{"compound": "Na3BS3", "space_group": "C2/c", "system": "neutral Na vacancy (site 1 of 2), 28-atom cell, from the pure elements", "method": "vdW-DF-cx", "remark": "doubtful: it includes the strain energy of another functional's geometry", "E_form [eV]": 3.0}
{"compound": "Nb4Au", "space_group": "#12", "system": "(001) facet, 21.7 Å film", "method": "hybrid DFT (HSE06)", "remark": "doubtful: it includes the strain energy of another functional's geometry", "γ_surf [J/m²]": 2.3}
{"compound": "Ta3S4", "space_group": "#176", "system": "(0001) facet, 6.6 Å film", "method": "DFT-PBEsol", "γ_surf [J/m²]": 1.2}
{"compound": "KRbSnI6", "space_group": "#7", "method": "DFT-PBEsol", "energy relative to the composition-weighted average of K2SnI6 and Rb2SnI6 in their P21/c forms [meV/atom]": 1.688}
{"compound": "VMoN", "space_group": "#129", "method": "DFT (r2SCAN)", "mean density of states in a window of roughly ±0.2 eV centred on EF [states/eV per atom]": 0.552}
{"compound": "Zr3N2", "space_group": "R-3c", "method": "DFT (r2SCAN)", "mean density of states in a window of roughly ±0.4 eV centred on EF [states/eV per atom]": 0.474}
{"compound": "ordered CoSeBr0.25Cl0.75", "space_group": "#1", "method": "r²SCAN+rVV10", "remark": "doubtful", "hole eff. mass (directional harmonic avg.) [m_e]": 2.599}
{"compound": "Ca2Rh2Sb", "space_group": "#15", "method": "r²SCAN+SOC", "remark": "doubtful: it includes the strain energy of another functional's geometry", "formation energy from the elements [eV atom⁻¹]": -0.8}
{"compound": "Ti4RhCo", "space_group": "#123", "system": "neutral Co on the Ti site (Co_Ti) (next to 4 Co, 1 Rh and 9 Ti), 24-atom cell, from the pure elements", "method": "DFT (LDA)", "remark": "doubtful: it includes the strain energy of another functional's geometry", "E_form [eV]": 1.2}
{"compound": "Pd2Hf3Si4", "space_group": "C2/m", "method": "PET-OMat-S (machine-learned potential)", "G_VRH [GPa]": 58.63, "E_VRH [GPa]": 156.2, "frequency of the highest optical mode at Γ in the computed cell [cm^-1]": 442.1, "VRH Poisson's ratio": 0.333, "longitudinal wave velocity of the polycrystalline aggregate [km s⁻¹]": 4.928, "aggregate shear-wave velocity VS [km s⁻¹]": 2.469}
{"compound": "La3Ni3Ge2", "system": "(001) thin film, about 8 Å thick (on the ordered crystal's own axes)", "method": "DFT-PBEsol", "a [Å]": 4.185, "lattice parameter b [Å]": 10.28, "average distance from each atom to its closest neighbor [Å]": 2.537, "thickness between the outermost atoms [Å]": 5.490}
{"compound": "Be2Zr", "space_group": "#191", "system": "(10-11) facet, 9.2 Å film", "method": "mTASK", "calculated Eg [eV]": 0.0}
{"compound": "Cd3Zn3TeS3Se2", "space_group": "#8", "method": "hybrid DFT (HSE06)", "formation energy from the elements [eV atom⁻¹]": -0.8}
{"compound": "RbBeF3", "space_group": "#19", "system": "neutral vacant F site (Va_F) (site 1 of 3), 40-atom cell", "method": "hybrid DFT (HSE06)", "calculated largest spacing between adjacent energy levels near the Fermi level [eV]": 5.843, "calculated energy gap between occupied and unoccupied states [eV]": 2.316, "total magnetization of the cell [Bohr magnetons]": 1, "largest local magnetic moment (spin contribution) [Bohr magnetons]": 0.049}
{"compound": "Cu2ZnSnS4 (copper zinc tin sulfide)", "space_group": "#31", "system": "Ag substitutional on Zn (Ag_Zn), 1 in 4", "method": "DFT (r2SCAN)", "energy of substitution [eV]": 1.6}
{"compound": "Cr16CoNi", "space_group": "#12", "method": "DFT (r2SCAN)", "remark": "doubtful", "net magnetization [Bohr magnetons per atom]": 0.4}